Computed values

We ran r2SCAN on r2SCAN+rVV10 geometries on a C atom (in CH3O3S; bonded to 3 H and S) of the adsorbed product of the step OH* + MeSO3H → O3SMe* + H2O on a-SiO2 functionalized with OH at 4.1 groups/nm² (0.69 nm⁻² coverage) (remark: one small patch, and a learned potential made the glass; the surface is metastable, as it has a lower form; the product may have lower forms) and found that its ground-state q_Bader(C) is -0.20 e, its Bader atomic charge q(C) in the core-hole final state, hole charge counted is -1.21 e and its core-hole-induced increase in the adsorbate's Bader electron count (overestimates CT) is 0.08.
We ran r2SCAN+rVV10 on the reaction Si-Si + H2 → Si-H + H-Si of one molecule with one Si-Si bond in hydrogenated amorphous silicon-carbon alloy (a-SiC:H) with 42 at.% H (model composition Si40C44H60) (at one 2.4 Å bond picked for a low transition state, with the attacked Si bonded to 3 C and 1 Si, and the leaving Si to 3 C and 1 Si at angles of 96°, 101° and 118° to the bond, at the transition state) (remark: the glass is a bond-switching model; other bonds change too; the highest of 2 saddles) and found that its Bader charge on the attacked Si atom is 2.53 e, its net Bader charge on the departing Si is 2.56 e, its QTAIM charge of the molecule's attacking H atom is -0.59 e and its partial charge (Bader) on the transferred H is -0.46 e.
We ran transition-state theory on rev-vdW-DF2//r2SCAN+rVV10 (no better than guessing on published processes) on the initial uptake of pentakis(dimethylamido)tantalum after the inhibitor (dimethylamino)trimethylsilane (100 Pa; a layer with a one-molecule gap in each cell wherever it stays, which leaves SiOCH with none) on bare W(110) versus methylated amorphous SiO2 (a model of SiOCH), with 2.8 Si-CH3 and 1.4 OH per nm² (precursor at 10 Pa) (remark: this method missed its lab check on sticking probabilities; first steps on ideal surfaces, not a film's selectivity; one patch of a glass that a learned potential made; the limits are for a further step that takes 1 s or no time; the slab may have a lower form; this approach missed its lab check on selectivity; uptake on W(110) is rough) and found that its lower limit of the common logarithm of the W(110)-to-SiOCH uptake-rate ratio at 150 °C is -11.4, its lower limit of the common logarithm of the W(110)-to-SiOCH uptake-rate ratio at 250 °C is -13.5, its lower limit of the common logarithm of the W(110)-to-SiOCH uptake-rate ratio at 350 °C is -14.7, its upper estimate of log10 of the uptake rate on W(110) relative to SiOCH at 150 °C is -8.9, its upper estimate of log10 of the uptake rate on W(110) relative to SiOCH at 250 °C is -9.1 and its upper estimate of log10 of the uptake rate on W(110) relative to SiOCH at 350 °C is -9.1.
We ran r2SCAN+rVV10 on wurtzite AlN with Mg on 12.5% of the cation sites and Ge on 12.5% of the cation sites (stress-free, one quasi-random Al36Mg6Ge6N48 cell) and found that its vL along c at constant D is 10.19 km s⁻¹.
We ran HSE06 on Si_N in β-silicon nitride (space group P6_3/m) (nitrogen site having 3 silicon neighbours, mean distance 1.74 Å, excess of spin-up over spin-down worth 1 μB at charge 0 and 0 μB at charge -1, charge 0 relaxed to a metastable form) (remark: one charge is never the lowest (negative U); such barriers missed their lab check, and real ones can be far lower) and found that its classical barrier for electron capture at charge state 0 (configuration-coordinate diagram) is 1.54 eV, its Eb (Marcus), electron capture, q = 0 is 1.09 eV and its ΔEb for h⁺ capture (Marcus), initial charge state -1 is 0.44 eV.
We ran PBE0-D3(BJ)/SMD//B3LYP-D4 on the wet chemical oxidation of the Si-Ge bond in SiGe (cluster model SiH2(GeH3)-GeH3) by ClO⁻ in water (3 additional explicit water molecules, 1 M etchant, stepwise oxidation) (remark: this method missed its lab check) and found that its Gibbs free energy of association of the separated reactants into the reactant complex at 25 °C is 30.9 kJ mol⁻¹, its Gibbs free energy change at 25 °C from the separated reactants to transition state 1 (Si-O bond-forming step) is 50.1 kJ mol⁻¹, its Gibbs free energy change for forming the intermediate adduct from the separated reactants at 25 °C is 43.0 kJ mol⁻¹, its Gibbs energy of the second transition state relative to the separated reactants (Ge-O forms, Si-Ge breaks and O-Cl breaks, 25 °C) is 51.1 kJ/mol and its free energy of the product complex with respect to the isolated reactants at 25 °C is -353.4 kJ mol⁻¹.
We ran harmonic transition-state theory on RPBE//rev-vdW-DF2 on the dissociation of adsorbed SiCl2N(CH3)2 into adsorbed N(CH3)2 and SiCl2 on the Si-terminated NbSi2(10-12) surface and found that its 200 °C forward rate constant, log10(k/s⁻¹) is 8.7, its 300 °C forward rate constant, log10(k/s⁻¹) is 9.6, its 400 °C forward rate constant, log10(k/s⁻¹) is 10.2 and its log10 of the reverse reaction rate per site in s⁻¹ at unit coverages and 300 °C is 9.9.
We ran PBEsol on r2SCAN geometries on a single Ga impurity in organosilicate low-k glass (SiCOH) with one methyl group for each three Si (q = +2, EF = Eg/2 above the VBM, average of the lowest-energy sites of all cells) (remark: not checked against measurements; the glass is a bond-switching model) and found that its insertion energy relative to bulk Ga is 4.54 eV and its solution energy relative to a free Ga atom is 1.47 eV.
We ran harmonic transition-state theory on r2SCAN+rVV10//rev-vdW-DF2 on CH2CHCH* + O* → CHCHCH* + OH* on Rh(211) (remark: the same calculation in rev-vdW-DF2 missed its lab check on barriers; the slab's lower magnetic state isn't used) and found that its log10(kf/s⁻¹) at 200 °C, per site at unit coverages is 2.4, its log10(kf/s⁻¹) at 300 °C, per site at unit coverages is 4.3, its log10(kf/s⁻¹) at 400 °C, per site at unit coverages is 5.6 and its log10 of the reverse reaction rate per site in s⁻¹ at unit coverages and 300 °C is -0.3.
When the reaction Ru(tmm)(CO)3 → Ru(tmm)(CO)2* + CO* (Ru(tmm)(CO)3 = tricarbonyl(trimethylenemethane)ruthenium) at a full inhibitor layer of trichloro(propyl)silane (bound by Si(nPr)Cl3 → SiC3H7Cl2* + Cl*; 1.7 per nm²), less one molecule per cell, on TiN(100) (clean surface) (A = 1.78 nm² per cell) is calculated with optB88-vdW//r2SCAN+rVV10 (remark: not checked against measurements; its electronic state is in doubt), the final-state energy with products adsorbed, relative to reactants at infinite separation is -0.90 eV.
We ran RPBE on Ti at the Σ11 (332)[1-10] symmetric tilt grain boundary in bcc Mo (one solute atom per 0.93 nm²) (remark: the same calculation in r2SCAN missed its lab check) and found that its solute segregation energy to the lowest-energy site from a substitutional site in bulk Mo (negative if bound) is 0.09 eV.
When Zn_In in IGZO (InGaZnO4) (space group P2/m) (Ga and Zn ordered in rows, charge +1, spin 1, on the In site with 6 O at a mean 2.19 Å, about Cs symmetry, nucleus: In with 6 O at 2.14 to 2.22 Å, 2.19 Å from the atom with the most spin, mean of 2 alike) is calculated with DD-PBE0 on HSE06 geometries (remark: the isotropic part lacks core polarization), the ¹¹⁵In isotropic hyperfine constant is -113 MHz and the anisotropic ¹¹⁵In hyperfine interaction constant b (A∥ = a + 2b) is -2.12 MHz.